Calculated properties

With GGA-PBEsol, we obtain for a neutral Ir vacancy (site 1 of 2) in BaLa8Ir4 in P-1 (26-atom cell, from the pure elements) a defect formation energy of 2.10 eV. Calculations on tetragonal LaCu2Zn4 in I4/mmm with GGA-PBEsol (remark: without LO-TO splitting) yield an ω_max(Γ) of 214 cm⁻¹. With PET-OMat-S (machine-learned potential), we obtain for trigonal HfV8Mo2W in P3m1 a bulk modulus K of 189 GPa. Calculations on a (110) thin film of MgPdAuZn (approximately 13 Å thick, with Cu on the outermost Au sites) with r²SCAN yield a workfunction of 4.26 eV.